DFT results

BeNb3B5 (space group P-62m); PBE; net magnetic moment 0.0 μB/atom
Ni2NaAs2 (space group I4/mmm); BEEF-vdW; computed band gap 0.0 eV
SnPdF6 (space group I4/m), transition: Néel; r²SCAN linear response, Monte Carlo; Néel temperature by linear response 47 K
ReTiRa2O6 (space group C2); r²SCAN+U; formation energy -2.8 eV/atom
Be5K2H12 (space group P1); r2SCAN; volume 11 Å³/atom
vacancy-ordered double perovskite Cs2HfBr6 (space group Fm-3m); r2SCAN; electronic permittivity by r2SCAN 3.31
Al4MgSc (space group F-43m); r2SCAN; density 2.71 g/cm³; energy above competing phases 80 meV/atom; cohesive energy 3.60 eV/atom; states at Fermi level 0.57 per eV per atom
uranium digermanide (space group Cmmm); r2SCAN; volume 21 Å³/atom